Computed values

compound & space group & case & theory & remark & result \\
\hline
NiTiTeO6 & #146 & - & derived from the RPA on the spins' coupling (on r²SCAN+U's orbitals) & - & ΔE$_{RPA}$ = E(FM) − E(lowest antiparallel order) 0.0 meV per magnetic atom \\
Sr2Si5N8 & Pmn21 & - & r2SCAN meta-GGA & - & crystal density 3.90 g/cm³; decomposition energy ΔE$_d$ (compound minus competing phases) -48 meV atom⁻¹; atomization energy per atom 5.74 eV per atom \\
cubic Zr$_6$Rh$_7$Ga$_{16}$ & Fm$\bar{3}$m & - & r2SCAN meta-GGA & - & magnetic moment per atom 0.0 μB per atom \\
monoclinic CsSbSe$_2$ & P2$_1$/c & - & HSE06 hybrid DFT & - & calculated bandgap energy 1.9 eV \\
rhombohedral ordered MgSe$_{0.8}$S$_{0.2}$ & R$\bar{3}$m & - & r2SCAN meta-GGA & - & E$_f$ -1.5 eV per atom \\
trigonal FeCo$_4$Al & P3m1 & - & r2SCAN meta-GGA & - & largest atomic magnetic moment 2.99 Bohr magnetons; J$_s$ 1.65 T; Fermi-level spin polarization magnitude 57 %; FM stabilisation energy against the most favourable competing order 96.7 meV per magnetic atom \\
hexagonal PrNiHg & P$\bar{6}$2m & - & r2SCAN meta-GGA & 4f moments left out & magnetic moment per atom 0.0 μB per atom \\
monoclinic Cu$_2$ZnSnTe$_2$Se$_2$ & C2 & - & HSEsol & - & volume per atom 25 Å³ per atom \\
Sr2MgH6 & P-3m1 & - & r2SCAN meta-GGA & - & bulk modulus K 47 GPa \\
C15 HfCo$_2$ & Fd$\bar{3}$m & - & PBEsol+DMFT at 600 K with a fixed double counting & - & DMFT magnetic-ion character of the band-edge states (lesser of the two edge values, 0 if there is no gap or a broad band defines it) 0.00 %; mean long-time local moment on cobalt in dynamical mean-field theory 0.29 Bohr magnetons \\
orthorhombic Cu$_2$NiTeO$_6$ & Ibca & - & r²SCAN+U+rVV10 & - & shear elastic modulus 64 GPa; E 172 GPa \\
(100) orthorhombic CaTi$_3$O$_7$ surface & Pnma & - & r²SCAN+U & - & IP 5.3 eV \\
cubic Bi$_{12}$SnO$_{20}$ & I23 & - & r2SCAN meta-GGA & - & crystal density 9.06 g/cm³; decomposition energy ΔE$_d$ (compound minus competing phases) 16 meV atom⁻¹; atomization energy per atom 3.98 eV per atom \\
Y2Se3 & Fddd & - & r²SCAN+rVV10 & - & bulk modulus K 46 GPa \\
monoclinic LaIn$_3$S$_6$ & P2$_1$/m & - & HSE06 hybrid DFT & - & calculated direct gap E$_g$^dir 2.05 eV; calculated energy gap including spin-orbit interaction 1.99 eV \\
tetragonal ScFe$_4$Ge$_2$ & P4$_2$/mnm & - & r2SCAN meta-GGA & - & E$_f$ -0.2 eV per atom \\
Co3In2O8 & C2/m & j: 1.1, double counting: fixed, bands: r2scan, kelvin: 600 & r²SCAN+DMFT at 600 K with J = 1.1 eV and a fixed double counting, paramagnetic & - & band gap of the paramagnetic state from DMFT 0.0 eV; DMFT quasiparticle mass enhancement m*/m$_b$ 1.43; linear specific-heat coefficient γ (DMFT, per f.u.) 43.3 mJ/(mol K²); maximum persistent local magnetic moment along one axis in the paramagnetic state (DMFT) 0.36 Bohr magnetons; maximum instantaneous local moment along a single axis (DMFT) 1.254 Bohr magnetons \\
ScMn2BC & Cmcm & (100) surface & r2SCAN meta-GGA & - & surface energy γ 2.6 J/m² \\
(SOF3)(AsF6) & Pnma & - & diffusion Monte Carlo on cohesion (with LDA's fixed nodes, against r²SCAN+rVV10) & - & ΔE$_{coh}$ (DMC − DFT) -0.07 eV per atom \\
monoclinic C$_6$H$_3$O$_4$N$_2$Cl & C2/c & - & r²SCAN+rVV10 & - & E$_f$ -0.1 eV per atom \\
monoclinic YTa$_3$O$_9$ & P2$_1$/m & - & r2SCAN meta-GGA & - & E$_f$ -3.3 eV per atom \\
BaZn(BO3)F & P-6 & - & r2SCAN meta-GGA & - & bulk modulus K 92 GPa \\
(11$\bar{2}$6) rhombohedral ordered HgTe$_{0.8}$Se$_{0.2}$ surface & R3m & - & r²SCAN+rVV10 & - & surface energy γ 0.3 J/m² \\
monoclinic BaW$_2$TeO$_9$ & P2$_1$ & - & r2SCAN meta-GGA & - & E$_f$ -2.3 eV per atom \\